First-principles data

compound & system & theory & remark & electric quadrupole coupling constant C_Q of the O-17 nucleus [MHz] \\
\hline
a-InGaZnO$_4$ cooled at a rate of 3 × 10¹² K/s & O atom (bonded to 2 In and 1 Ga at 1.84 to 2.18 Å), defect-free, quenched sample 7 & LAK on r2SCAN geometries & such values missed their lab check; a learned potential made the glass & 3.81 \\